First-principles data

compound; symmetry; system; theory; remark; result
hydroxylated monoclinic ZrO₂ (1̄11) facet with 4.5 μ-OH groups per nm²; -; "surface Zr atom (bonded to 6 O, and to O of the adsorbate; 1.8 Å below the adsorbate-free surface's top heavy atom) beside reacted H2O2 (split into HO2 (on Zr) and H (on O)), at a coverage of 0.75/nm²"; r²SCAN on r²SCAN+rVV10 geometries; other products may be lower; "Bader charge of Zr (ground state) 2.63 e; Bader charge of Zr (with the core hole, counting its charge) 2.67 e"
ZrHfO₄; Pc; substitutional Ta on the Hf site (Ta_Hf), polar orthorhombic phase, Hf and Zr in alternate (001) planes, charge +1, atom: Zr with 7 O at 2.08 to 2.26 Å, 3.7 Å from the defect; DFT-r2SCAN; -; "Bader charge of Zr (ground state) 2.68 e; change in the Bader charge of Zr (from the perfect crystal) 0.01 e"